Calculated properties

Crystal  System  Theory  Remark  Result
SiO2 (amorphous, 4.1 surface OH per nm²)  C atom (in a molecule with no bond to the surface; bonded to 2 H, N and C; one of 2 alike) of intact adsorbed trimethyl(pyrrolidino)silane, surface coverage 0.69 nm⁻²  HSE06 ΔSCF on r²SCAN+rVV10 geometries  its lab check passed, but had no case like this; one small patch, and a learned potential made the glass; the surface is metastable, as it has a lower form; at best metastable, as a reacted form is lower  core-level C 1s binding energy (from the vacuum level of the adsorbate-free surface, calibrated to one measured line) 291.12 eV
Ru(0001) with 1 ML of H in fcc sites  C atom (in C6H19N2Si, which has no bond to the surface; bonded to 3 H and N; C-N 1.46 Å) of reacted SiMe2(NMe2)2 (turned into C6H19N2Si (with H from the slab, with no bond to the surface)), surface coverage 0.99 nm⁻²  PBEsol ΔSCF on r²SCAN+rVV10 geometries  its lab check passed, but had no case like this; other products may be lower; the hole is probably overscreened in this small cell; a charge-transfer final state, so the main line may lie higher  core-level C 1s binding energy (from the Fermi level, calibrated to one measured line) 286.44 eV
NiSi(010) (clean surface, Pnma indexing, b = shortest axis)  C atom (in C8H13Pt; bonded to 3 H and C) of reacted Pt(MeCp)Me3 (split into C8H13Pt (on Si) and CH3 (on Si)), surface coverage 0.89 nm⁻²  PBEsol ΔSCF on r²SCAN+rVV10 geometries  its lab check passed, but had no case like this; the thin slab distorts; the surface is metastable, as it has a lower form; other products may be lower; the hole is probably overscreened in this small cell; a charge-transfer final state, so the main line may lie higher  core-level C 1s binding energy (from the Fermi level, calibrated to one measured line) 285.79 eV
Mo(110) surface with a 1/2 ML (2×1) oxygen overlayer in threefold sites  C atom (in C3H7Cl2Si; bonded to 2 H and 2 C) of reacted Si(nPr)Cl3 (split into C3H7Cl2Si (on O) and Cl (on Mo)), surface coverage 0.89 nm⁻²  PBEsol ΔSCF on r²SCAN+rVV10 geometries  its lab check passed, but had no case like this; other products may be lower  core-level C 1s binding energy (from the Fermi level, calibrated to one measured line) 284.61 eV
gaseous trihydrido(trimethylamine)aluminium (AlH3(NMe3))  C atom (bonded to 3 H and N; one of 3 alike), isolated gas-phase molecule  RPBE ΔSCF on r²SCAN+rVV10 geometries  its lab check passed, but lacked some of these elements  core-level C 1s binding energy (from the vacuum level, calibrated to one measured line) 292.06 eV; core-level C 1s binding-energy shift (relative to C bonded to 4 H in gaseous CH4) 1.22 eV
bare rutile TiO2(110)  C atom (in C3H9Si; bonded to 3 H and Si; C-Si 1.86 Å; one of 2 alike) of the adsorbed product of the step SiMe3(NMe2) → SiMe3* + NMe2*, coverage 0.87 per nm²  r²SCAN ΔSCF on r²SCAN+rVV10 geometries  its lab check passed, but had no case like this; the product may have lower forms  core-level C 1s binding energy (from the vacuum level of the adsorbate-free surface, calibrated to one measured line) 289.52 eV
pristine α-Al2O3(0001)  C atom (in CH3; bonded to 3 H, and to Al of the surface; one of 2 alike) of reacted InMe3 (split into CH3In (on O) and 2 × CH3 (on Al)), surface coverage 0.73 nm⁻²  r²SCAN ΔSCF on r²SCAN+rVV10 geometries  its lab check passed, but had no case like this; other products may be lower  core-level C 1s binding energy (from the vacuum level of the adsorbate-free surface, calibrated to one measured line) 288.28 eV
bare β-Si3N4(0001)  C atom (in C4H11NSi; bonded to 3 H and N; C-N 1.51 Å) of reacted SiMe3(NMe2) (split into C4H11NSi (on N and Si), H (on N) and CH3 (on Si)), coverage 0.67 per nm²  PBEsol ΔSCF on r²SCAN+rVV10 geometries  its lab check passed, but had no case like this; the surface is metastable, as it has a lower form; other products may be lower  core-level C 1s binding energy (from the vacuum level of the adsorbate-free surface, calibrated to one measured line) 291.75 eV
bare Ir(111)  C atom (bonded to 2 H and 2 C) of intact adsorbed CpH, coverage 0.98 per nm²  r²SCAN ΔSCF on r²SCAN+rVV10 geometries  its lab check passed, but had no case like this  core-level C 1s binding energy (from the Fermi level, calibrated to one measured line) 283.99 eV
InGaZnO4 (amorphous, 6.9 surface OH per nm²)  C atom (bonded to 3 H and N; one of 8 alike) of intact adsorbed Sn(NMe2)4, surface coverage 0.86 nm⁻²  HSE06 ΔSCF on r²SCAN+rVV10 geometries  its lab check passed, but had no case like this; one small patch, and a learned potential made the glass; the surface is metastable, as it has a lower form; at best metastable, as a reacted form is lower  core-level C 1s binding energy (from the vacuum level of the adsorbate-free surface, calibrated to one measured line) 290.64 eV
fluorinated m-HfO2(-111) slab with 18.3 F atoms per nm² of surface  C atom (bonded to H and 2 C; one of 3 alike) of intact adsorbed pyridine, surface coverage 0.76 nm⁻²  r²SCAN ΔSCF on r²SCAN+rVV10 geometries  its lab check passed, but had no case like this; the surface is metastable, as it has a lower form; a bond of the surface opens  core-level C 1s binding energy (from the vacuum level of the adsorbate-free surface, calibrated to one measured line) 291.40 eV
bare RuAl(110)  C atom (in C2H5S; bonded to 3 H and C) of reacted EtSH (split into C2H5S (on Ru) and H (on Ru)), coverage 1.00 per nm²  PBEsol ΔSCF on r²SCAN+rVV10 geometries  its lab check passed, but had no case like this; other products may be lower  core-level C 1s binding energy (from the Fermi level, calibrated to one measured line) 284.76 eV